DFT results

r2SCAN+rVV10 predicts that GeSi2Te5 in P21/c has a formation energy per atom of -0.1 eV atom⁻¹.
r2SCAN+rVV10 gives PbBiTe3 in R-3 a formation energy per atom of -0.1 eV atom⁻¹.
r²SCAN predicts that Ba5TbTe3 in P-1 has a formation energy per atom of -1.4 eV atom⁻¹.
r2SCAN+rVV10 predicts that LaBi3O6 in C2 has a formation energy per atom of -1.9 eV atom⁻¹.
r2SCAN+rVV10 gives V2OS3 in Cc a formation energy per atom of -1.4 eV atom⁻¹.
r²SCAN gives Ti6Cr6Ge3SiSb2 in P-6 a formation energy per atom of -0.4 eV atom⁻¹.
r²SCAN predicts that SrSe2 in I4/mcm has a formation energy per atom of -1.6 eV atom⁻¹.
r2SCAN+rVV10 gives PtTiF7 in Ccce a formation energy per atom of -2.5 eV atom⁻¹.
r2SCAN+U predicts that Cu5O4 in C2/m has a formation energy per atom of -0.7 eV atom⁻¹.
r²SCAN predicts that SmCr2Si2 in P4/mmm has a formation energy per atom of -0.5 eV atom⁻¹.
r²SCAN predicts that ZnScGaZrN4 in Pc has a formation energy per atom of -1.1 eV atom⁻¹.
r2SCAN+U gives orthorhombic Al2W3O12 a formation energy per atom of -2.5 eV atom⁻¹.
r²SCAN predicts that Ca2Fe2TaN5 in C2 has a formation energy per atom of -0.8 eV atom⁻¹.
r2SCAN+rVV10 predicts that Sn2GeAs4 in R-3 has a formation energy per atom of 0.0 eV atom⁻¹.
r2SCAN+U+rVV10 gives NaMnVO4 in Pnma a formation energy per atom of -2.3 eV atom⁻¹.
r²SCAN predicts that Ba3FeWN5 in P21 has a formation energy per atom of -0.9 eV atom⁻¹.
r2SCAN+rVV10 gives NbBi2Sb in P4/nmm a formation energy per atom of 0.0 eV atom⁻¹.
r²SCAN gives WMo2N6 in P-1 a formation energy per atom of -0.4 eV atom⁻¹.
r²SCAN gives Be7C2N2 in I4/mmm a formation energy per atom of -0.6 eV atom⁻¹.
r²SCAN predicts that Pt16Si15As in Pm has a formation energy per atom of -0.7 eV atom⁻¹.
r2SCAN+U+rVV10 gives K4AgCuSiF12 in I41md a formation energy per atom of -2.8 eV atom⁻¹.
r²SCAN predicts that Ba2ScCrN4 in P-1 has a formation energy per atom of -1.2 eV atom⁻¹.
r2SCAN+U gives Mn4W2O9 in Cc a formation energy per atom of -2.1 eV atom⁻¹.
HSE predicts that Al6WO12 in R-3 has a formation energy per atom of -2.9 eV atom⁻¹.